First-principles data

Calculations on a Si atom (in Cl3Si; bonded to 3 Cl, and to F of the surface) of reacted SiCl4 (split into Cl3Si (on F) and Cl (on Al)) on AlN(0001), with three F for every four top Al atoms (coverage 1.00 per nm²) with HSE06 ΔSCF on r2SCAN+rVV10 geometries (remark: its lab check passed, but had no case like this; the slab has an unscreened polarization field; the slab's own field lowers the top's lines by roughly 0.55 eV against the substrate's; other products may be lower) yield a core-level Si 2p3/2 binding energy (from the vacuum level of the adsorbate-free surface, calibrated to one measured line) of 111.07 eV.
Calculations on a surface Si atom (bonded to 4 Ni and Si, and to Cl and Zr of the adsorbate; level with the adsorbate-free surface's top heavy atom) beside intact adsorbed ZrCl4 on bare NiSi(010), in the setting Pnma, whose b is the shortest axis (coverage 0.89 per nm²) with r2SCAN ΔSCF on r2SCAN+rVV10 geometries (remark: its lab check passed, but had no case like this; the thin slab distorts; the surface is metastable, as it has a lower form; a bond of the surface opens) yield a core-level Si 2p3/2 binding energy (from the Fermi level, calibrated to one measured line) of 99.93 eV, a core-level Si 2p3/2 binding-energy shift (relative to the substrate's own line) of 0.36 eV, an initial-state part of the Si 2p3/2 shift (relative to the substrate's own line) of 0.23 eV and a final-state (screening) part of the Si 2p3/2 shift (relative to the substrate's own line) of 0.13 eV.